palladium monosilicide (PdSi) [P213], cell parameters taken from CoSi by PET-MAD-S 1.6 (machine-learned potential) -> lowest optical phonon at the zone centre (negative if imaginary) 182.5 cm⁻¹